First-principles data

C<sub>4</sub>HfMoTa<sub>2</sub> in No. 160 by PET-MAD-S 1.6 (machine-learned potential) → minimum optical phonon frequency ω<sub>min</sub> at the Γ point (imaginary modes negative) 79.11 cm⁻¹
SnReS4 in #187 by PBE+D3(BJ) → volume per atom 19.6 Å³/atom
Ba<sub>2</sub>HfTe<sub>4</sub> in No. 139, +1.6% biaxial strain in the (001) plane by PBEsol → a-axis lattice constant 5.578 angstrom, c lattice constant 17.08 angstrom, D<sub>calc</sub> 6.020 g cm⁻³, average nearest-neighbor distance ⟨d<sub>NN</sub>⟩ 2.967 angstrom, shortest bond length from Te to its first coordination sphere 2.789 angstrom, longest Te–neighbour distance in the first coordination sphere 2.862 angstrom
Bi<sub>2</sub>O<sub>2</sub>Te in No. 139 by LDA → formation enthalpy -1.14 eV per atom